ZrOs2 (P63/mmc), neutral Zr-on-Os antisite (6-fold site), 36-atom cell / DFT-PBE / mean radial displacement of the defect's first coordination shell (positive outward) 0.057 Å / displacement d$_{max}$ of the most displaced host atom 0.083 Å
Hf3ZrO8 (Amm2), neutral Hf vacancy (site 1 of 2), 24-atom cell / DFT-PBEsol / mean radial displacement of the defect's first coordination shell (positive outward) 0.271 Å / displacement d$_{max}$ of the most displaced host atom 0.357 Å
HfZrO4 (P21), neutral Zr-on-Hf antisite, 24-atom cell / DFT-PBEsol / mean radial displacement of the defect's first coordination shell (positive outward) 0.015 Å / displacement d$_{max}$ of the most displaced host atom 0.019 Å
Ruddlesden–Popper Ba$_{3}$O$_{7}$Zr$_{2}$, neutral vacancy on the O sublattice (VO) (site 1 of 3), 24-site supercell / DFT-PBEsol / mean radial displacement of the defect's first coordination shell (positive outward) 0.006 Å / displacement d$_{max}$ of the most displaced host atom 0.126 Å
AlCdO$_{4}$Sc (R3m, no. 160), neutral vacancy on the Cd sublattice (VCd), 28-site supercell / DFT-PBEsol / mean radial displacement of the defect's first coordination shell (positive outward) 0.049 Å / displacement d$_{max}$ of the most displaced host atom 0.181 Å
Ca2Pd3Ge (R-3m), neutral Pd-on-Ge antisite, 24-atom cell / DFT-PBEsol / mean radial displacement of the defect's first coordination shell (positive outward) 0.079 Å / displacement d$_{max}$ of the most displaced host atom 0.117 Å
Pb2ZrTiO6 (Pmm2), neutral Pb vacancy, 30-atom cell / DFT-PBEsol / mean radial displacement of the defect's first coordination shell (positive outward) 0.212 Å / displacement d$_{max}$ of the most displaced host atom 0.784 Å
O$_{2}$Zr (Pca2$_{1}$, no. 29), neutral vacancy on the Zr sublattice (VZr), 24-site supercell / DFT-r2SCAN / mean radial displacement of the defect's first coordination shell (positive outward) 0.219 Å / displacement d$_{max}$ of the most displaced host atom 0.835 Å
GaLaMg (P31m, no. 157), neutral La antisite on the Ga site (LaGa) (next to 6 La and 3 Mg), 27-site supercell / DFT-r2SCAN / mean radial displacement of the defect's first coordination shell (positive outward) 0.107 Å / displacement d$_{max}$ of the most displaced host atom 0.195 Å
CuPt-ordered In$_{0.5}$Ga$_{0.5}$As (R3m, no. 160), neutral Ga antisite on the As site (GaAs) (next to 1 Ga and 3 In), 28-site supercell / DFT-PBEsol / mean radial displacement of the defect's first coordination shell (positive outward) -0.022 Å / displacement d$_{max}$ of the most displaced host atom 0.108 Å
Ba$_{4}$O$_{10}$PtTi$_{2}$ (Cmce, no. 64), neutral vacancy on the Ti sublattice (VTi), 34-site supercell / DFT-PBEsol / mean radial displacement of the defect's first coordination shell (positive outward) 0.169 Å / displacement d$_{max}$ of the most displaced host atom 0.545 Å
B2 CoFe (Pm-3m), neutral Fe vacancy, 32-atom cell / DFT-PBEsol / mean radial displacement of the defect's first coordination shell (positive outward) -0.021 Å / displacement d$_{max}$ of the most displaced host atom 0.023 Å
FePd (P63/mmc), neutral Fe vacancy, 36-atom cell / DFT-PBEsol / mean radial displacement of the defect's first coordination shell (positive outward) 0.009 Å / displacement d$_{max}$ of the most displaced host atom 0.081 Å
CoNiAl2 (Pmma), neutral Co-on-Ni antisite, 32-atom cell / DFT-PBEsol / mean radial displacement of the defect's first coordination shell (positive outward) -0.008 Å / displacement d$_{max}$ of the most displaced host atom 0.018 Å
AlTaO4 (I41md), neutral Ta-on-Al antisite, 36-atom cell / DFT-PBE / mean radial displacement of the defect's first coordination shell (positive outward) 0.080 Å / displacement d$_{max}$ of the most displaced host atom 0.170 Å
Cd$_{3}$S$_{5}$TeZn$_{3}$ (P3m1, no. 156), neutral vacancy on the S sublattice (VS) (site 1 of 5), 36-site supercell / DFT-PBE / mean radial displacement of the defect's first coordination shell (positive outward) 0.068 Å / displacement d$_{max}$ of the most displaced host atom 0.793 Å
ordered SnS$_{0.25}$Se$_{1.75}$ (Pm, no. 6), neutral S antisite on the Sn site (SSn) (site 3 of 4), 24-site supercell / r2SCAN+D3(BJ) / mean radial displacement of the defect's first coordination shell (positive outward) -0.060 Å / displacement d$_{max}$ of the most displaced host atom 0.166 Å
ClFeP (Pmn2$_{1}$, no. 31), neutral P antisite on the Cl site (PCl), 24-site supercell / DFT-PBE / mean radial displacement of the defect's first coordination shell (positive outward) -0.196 Å / displacement d$_{max}$ of the most displaced host atom 0.373 Å
PbHfO3 (Pbam), neutral Pb vacancy (8-fold site), 40-atom cell / DFT-PBEsol / mean radial displacement of the defect's first coordination shell (positive outward) 0.170 Å / displacement d$_{max}$ of the most displaced host atom 0.479 Å
rutile GeO$_{2}$, neutral vacancy on the Ge sublattice (VGe), 24-site supercell / DFT-PBE / mean radial displacement of the defect's first coordination shell (positive outward) 0.077 Å / displacement d$_{max}$ of the most displaced host atom 0.098 Å
Fe$_{4}$HfSc (F$\bar{4}$3m, no. 216), neutral Sc antisite on the Fe site (ScFe), 24-site supercell / DFT-PBEsol / mean radial displacement of the defect's first coordination shell (positive outward) 0.069 Å / displacement d$_{max}$ of the most displaced host atom 0.088 Å
ordered Mg$_{0.2}$Zn$_{0.8}$O (Cm, no. 8), neutral Mg antisite on the Zn site (MgZn) (site 1 of 4), 30-site supercell / DFT-PBE / mean radial displacement of the defect's first coordination shell (positive outward) -0.020 Å / displacement d$_{max}$ of the most displaced host atom 0.025 Å
WCr3O8 (Cmmm), neutral Cr vacancy (site 1 of 2), 24-atom cell / DFT-PBEsol / mean radial displacement of the defect's first coordination shell (positive outward) 0.165 Å / displacement d$_{max}$ of the most displaced host atom 0.269 Å
ordered AlP$_{0.5}$Sb$_{0.5}$ (R3m, no. 160), neutral P antisite on the Al site (PAl) (next to 1 P and 3 Sb), 28-site supercell / DFT-PBEsol / mean radial displacement of the defect's first coordination shell (positive outward) 0.048 Å / displacement d$_{max}$ of the most displaced host atom 0.237 Å